First-principles data

compound & space group & theory & 400–700 nm absorption cross section per volume of a sphere in water in the small-particle limit [μm²/μm³] & 700–1350 nm absorption cross section per volume of a sphere in water in the small-particle limit [μm²/μm³] \\
\hline
Ba4Pd2Ag5 & P2/m & r2SCAN meta-GGA & 26 & 8.8 \\
Ni3Ga2Al & P-3m1 & r2SCAN meta-GGA & 21 & 10 \\
Sc4RhAg & F-43m & r2SCAN meta-GGA & 17 & 5.0 \\
Sc2C & P-3m1 & r2SCAN meta-GGA & 17 & 8.7 \\
TmNi2P2 & I4/mmm & r2SCAN meta-GGA & 16 & 6.0 \\
Pt2P & Cmc21 & r2SCAN meta-GGA & 13 & 3.7 \\
Zn2Ga6Sn & C2/m & r2SCAN meta-GGA & 5.0 & 1.5 \\
LaCuSi & I41md & r2SCAN meta-GGA & 17 & 6.4 \\
VWMoCr & F-43m & r2SCAN meta-GGA & 8.8 & 3.8 \\
CuAuSn & I4/mmm & r2SCAN meta-GGA & 14 & 2.1 \\
TiAsSe & Immm & r2SCAN meta-GGA & 9.3 & 3.7 \\
La2RhIr3Si4 & P-4m2 & r2SCAN meta-GGA & 18 & 5.4 \\
Ti4ZnC2Bi & P-6m2 & r2SCAN meta-GGA & 16 & 5.5 \\
Ag7Au2In2 & C2/m & r2SCAN meta-GGA & 24 & 1.9 \\
LaRuIr2Ga4 & R-3m & r2SCAN meta-GGA & 16 & 5.3 \\
Ca2ZnGe3 & Pmm2 & r2SCAN meta-GGA & 11 & 11 \\